{"compound": "TiZrCa2O6", "space_group": "Amm2", "method": "DFT-PBEsol", "lowest zone-center optical phonon frequency (negative if imaginary) [cm^-1]": -132.3}
{"compound": "Y3TlZnP4", "space_group": "P-43m", "method": "PET-OMAD-S (machine-learned potential)", "lowest zone-center optical phonon frequency (negative if imaginary) [cm^-1]": 54.65}
{"compound": "NaKH2O2", "space_group": "Pm", "method": "DFT-PBEsol", "lowest zone-center optical phonon frequency (negative if imaginary) [cm^-1]": -274.9}
{"compound": "SrGa2", "space_group": "P6/mmm", "system": "+1.6% uniaxial strain along [1-100]", "method": "PET-OMAD-S (machine-learned potential)", "lowest zone-center optical phonon frequency (negative if imaginary) [cm^-1]": 78.96}
{"compound": "PdCo2", "space_group": "P-3m1", "system": "biaxially strained by -1% in the (0001) plane", "method": "MEAM (force field)", "lowest zone-center optical phonon frequency (negative if imaginary) [cm^-1]": 154.2}
{"compound": "Ni4MgS6", "space_group": "R-3", "method": "MACE-MPA-0 (machine-learned potential)", "lowest zone-center optical phonon frequency (negative if imaginary) [cm^-1]": 82.74}
{"compound": "ScAlIn2N4", "space_group": "P2/m", "method": "DFT-PBE", "lowest zone-center optical phonon frequency (negative if imaginary) [cm^-1]": 117.3}
{"compound": "ZnLaPt2", "space_group": "P4/mmm", "method": "PET-OMAD-S (machine-learned potential)", "lowest zone-center optical phonon frequency (negative if imaginary) [cm^-1]": 59.45}
{"compound": "antifluorite magnesium germanide", "method": "vdW-DF-cx", "lowest zone-center optical phonon frequency (negative if imaginary) [cm^-1]": 213.2}
{"compound": "FePI", "space_group": "Pmn2_1", "system": "+2% strain along [010], no Poisson relaxation", "method": "DFT-PBEsol", "lowest zone-center optical phonon frequency (negative if imaginary) [cm^-1]": 106.6}
{"compound": "Li3In", "space_group": "Pm-3m", "method": "SevenNet-0 (machine-learned potential)", "lowest zone-center optical phonon frequency (negative if imaginary) [cm^-1]": 188.6}
{"compound": "In4TeSeS2", "system": "sheet", "method": "r²SCAN+D4", "lowest zone-center optical phonon frequency (negative if imaginary) [cm^-1]": 38.78}